Computed values

An In atom (bonded to 6 O; 2.66 Å from the defect) at interstitial H (charge -1; as a hydroxyl; nearest metals Ga at 2.4 Å, In at 2.7 Å, In at 2.7 Å, In at 2.8 Å and In at 2.8 Å) in amorphous In-Ga-Zn-O (In:Ga:Zn = 2:1:1) was studied in LAK on r2SCAN geometries (remark: such values missed their lab check, which had only other elements; a learned potential made the glass; metals trap two of the electrons, and in HSE06 such forms are almost never as stable as charge +1), where its quadrupole coupling C_Q of ¹¹⁵In equals 271 MHz.
Within rev-vdW-DF2, the reaction Al(acac)* → Al* + acac* on Al-terminated RuAl(100) (acac: acetylacetonate) (remark: this method puts whole depositions too far uphill) is found to have a reaction energy (each species adsorbed separately) of 1.00 eV.